When the Co_Fe[0] defect in FeCoPt2 [#139] (32-atom supercell, elemental reference states) is calculated with PET-OMat-S (machine-learned potential), the formation energy is 0.37 eV.

We ran DFT (PBEsol) on the V_Au[0] defect in NbAu2 [#139] (supercell of 27 atoms, under niobium-rich conditions) and found that its formation energy is 1.57 eV.

We ran HSE06 hybrid DFT on the Sb_B[0] defect in GaBPSb [#156] (36-atom supercell, elemental reference states) (remark: doubtful: it includes the strain energy of another functional's geometry) and found that its formation energy is 3.11 eV.

When the V_La[0] defect (14-fold site) in Mg3La4Zn [#123] (32-atom supercell, elemental reference states) is calculated with SG4 (remark: doubtful: it includes the strain energy of another functional's geometry), the formation energy is 1.99 eV.